Computed values

Formula, Symmetry, Case, Functional, Remark, Result, lab value
orthorhombic Sc5AsS4, "Immm, #71", -, DFT-r2SCAN, -, enthalpy of formation -2.05 eV per atom, -
Co3Zn2B2, Cmmm, -, DFT-PBEsol, -, bulk modulus B 186 GPa, -
Y3Rh2Au, P4/mmm, -, PBEsol+DMFT, -, computed band gap 0.00 eV, -
trigonal BeCd5Se4Te2, "P3m1, #156", -, PET-OMat-S+D3(BJ) (machine-learned potential), -, lowest optical phonon frequency at Γ (imaginary shown as negative) 15.43 cm^-1, -
LiFeBr2I2, C2, -1.5% biaxial strain in the (001) plane, DFT-r2SCAN, -, "largest on-site spin moment 3.799 μB; E_strain 0.838 meV/atom; average in-plane normal stress (+ tensile, − compressive) -0.255 GPa", -
hexagonal TaVGe (tantalum vanadium germanide), "P-62m, #189", -, DFT-r2SCAN, doubtful, enthalpy of formation -0.43 eV per atom, -
monoclinic Mn2TiS4 (manganese titanium sulfide), "Cm, #8", +1.6% biaxial strain in the (001) plane, DFT-r2SCAN, -, magnetic moment per atom 1.43 μB/atom, -
RuSn8, P-62m, -, DFT-r2SCAN, -, average volume per atom 25.5 Å3/atom, -
tetragonal La4PTe3, "I4/mmm, #139", -, PET-OMat-S (machine-learned potential), -, enthalpy of formation -1.59 eV per atom, -
tetragonal Ba-In-Au compound Ba6InAu, "I4/mmm, #139", -, DFT-PBEsol, -, lowest optical phonon frequency at Γ (imaginary shown as negative) 28.94 cm^-1, -
trigonal HfCo2P2 (hafnium cobalt phosphide), "P-3m1, #164", -, DFT (LDA), -, density of states within about 0.2 eV of the Fermi energy 0.795 states/eV per atom, -
Ga2AlPAs2, Imm2, -2% biaxial strain in the (010) plane, DFT-PBEsol, -, lowest optical phonon frequency at Γ (imaginary shown as negative) 69.62 cm^-1, -
cubic Mg-Zr-Pd-Cd compound MgZrPdCd, "F-43m, #216", -, WC, -, average volume per atom 18.4 Å3/atom, -
tetragonal Ta-V-Cr compound Ta4VCr5, "P4/mmm, #123", -, MACE-MPA-0 (machine-learned potential), -, average volume per atom 14.6 Å3/atom, -
monoclinic Rh3ReAs4 (rhodium rhenium arsenide), "Pm, #6", -1% biaxial strain in the (001) plane, DFT-r2SCAN, -, longest Rh bond length in the first coordination shell 3.086 angstrom; out-of-plane strain ε⊥ for the (001) orientation 1.097 %, -
monoclinic HfW2S5Te, "Cm, #8", -, PET-MAD-S 1.6+D3(BJ) (machine-learned potential), -, average volume per atom 20.8 Å3/atom, -
tetragonal Co-Au-Ni-Cu compound CoAu4Ni2Cu, "P4mm, #99", -, DFT-PBEsol, doubtful, ρ 15.41 g cm⁻³; lattice parameter a 2.781 angstrom; lattice constant c 14.33 angstrom, -
hexagonal Ag2Sr2PSb, "P-6m2, #187", at 2 GPa, AM05, -, computed band gap 0.00 eV, -
gupeiite (Fe3Si), -, "-4.5% uniaxial strain along [111], other dimensions held", PBEsol+DMFT, -, computed band gap 0.00 eV, "unstrained Fe3Si (Fm-3m): band gap = 0 eV (metallic, no gap)"
orthorhombic InGaP2 (indium gallium phosphide), "Pmm2, #25", -, PET-OMat-S (machine-learned potential), doubtful: the cell is unstable against strain in DFT, bulk modulus B 59 GPa, -
tetragonal Sr-Rh-Hg-Ga compound SrRhHgGa2, "P4/mmm, #123", -, rSCAN, doubtful: it includes the strain energy of another functional's geometry, enthalpy of formation -0.45 eV per atom, -
orthorhombic Hf-Fe compound Hf3Fe, "Cmcm, #63", +1% biaxial strain in the (001) plane, CHGNet 0.3.0 (machine-learned potential), doubtful: it relaxed to a cell whose proportions differ from the given one's by over 8%, "E_strain 0.703 meV/atom; average in-plane normal stress (+ tensile, − compressive) 0.664 GPa", -
trigonal Ga2In4N3As3, "P3m1, #156", -, PET-OMat-S (machine-learned potential), -, lowest optical phonon frequency at Γ (imaginary shown as negative) 28.18 cm^-1, -
triclinic Fr5BrClI3, "P1, #1", Cm order with 42% unlike pairs, DFT-r2SCAN, -, lattice parameter a 5.408 angstrom; unit cell dimension b 9.421 angstrom; lattice constant c 12.13 angstrom; ρ 4.740 g cm⁻³; average nearest-neighbor distance ⟨dNN⟩ 3.751 angstrom, -